Calculated properties

When a Cl dopant on a C site (Cl_C) in 4H-silicon carbide (P6_3mc, #186) (4H structure, net charge 0, Cs-symmetric geometry) is calculated with RPBE at r2SCAN's lattice, the ⟨d(Cl–Si)⟩ over 2 Si neighbors of the defect Cl is 2.276 Å.